r2SCAN run on NiNb2Se6 in No. 12 finished: theoretical band gap = 0.00 eV
HSE12+SOC run on Y2TiMoCSi2 in No. 8 finished: theoretical band gap = 0.00 eV
HSE06 run on Fr2NaLiSe2 in No. 115, -3% [100] uniaxial strain finished: theoretical band gap = 2.64 eV
PBEsol run on BaYbFe4O7 in I-4 (remark: 4f levels left out) finished: theoretical band gap = 0.00 eV
HSE06 run on Ag2Zn2AlGaSe6 in No. 1, uniaxial strain ∥ [010]: -4.5%, transverse dimensions constant finished: theoretical band gap = 1.40 eV
GW (G0W0@r2SCAN) run on KLiMg3O4 in No. 8 finished: theoretical band gap = 5.93 eV
PBEsol+D3(BJ) run on ZnGa2S4 in No. 164, 2 GPa finished: theoretical band gap = 0.71 eV
PBEsol run on Cu3Bi in No. 139, in the Ni3Bi lattice finished: theoretical band gap = 0.00 eV